{"formula": "In3Se2S2", "sg": "C2/m", "xc": "DFT (r2SCAN)", "shear modulus [GPa]": 29, "Young's modulus [GPa]": 73}
{"formula": "ordered Sc3.5In1.5N", "sg": "Cmmm", "xc": "DFT (r2SCAN)", "shear modulus [GPa]": 68, "Young's modulus [GPa]": 165}
{"formula": "BeSiSb2", "sg": "I-42d", "xc": "r2SCAN+rVV10", "shear modulus [GPa]": 45, "Young's modulus [GPa]": 109}
{"formula": "Hf4AlC2", "sg": "Cmcm", "xc": "DFT-PBEsol", "shear modulus [GPa]": 110, "Young's modulus [GPa]": 270}